LuRh3B (space group Pm-3m); DFT (r2SCAN); elastic shear modulus 100.4 GPa; Young's modulus E 259 GPa
RhPd$_2$Be$_3$ (space group P4/mmm); DFT (r2SCAN); elastic shear modulus 104 GPa; Young's modulus E 264 GPa
TiNb$_4$ (space group I4/mmm); DFT (PBE); elastic shear modulus 12 GPa; Young's modulus E 35 GPa
LiEuAs (space group P63/mmc); DFT (r2SCAN); elastic shear modulus 39 GPa; Young's modulus E 91 GPa
LaPaO$_4$ (space group I4$_1$/amd); r²SCAN+rVV10; elastic shear modulus 66 GPa; Young's modulus E 177 GPa
ThNF (thorium nitride fluoride) (space group F$\bar{4}$3m); DFT (r2SCAN); elastic shear modulus 74 GPa; Young's modulus E 194 GPa
KNa2Bi (space group Fm-3m); r²SCAN+rVV10; elastic shear modulus 14 GPa; Young's modulus E 35 GPa
CsAsF6 (space group F-43m); DFT (r2SCAN); elastic shear modulus 1 GPa; Young's modulus E 3 GPa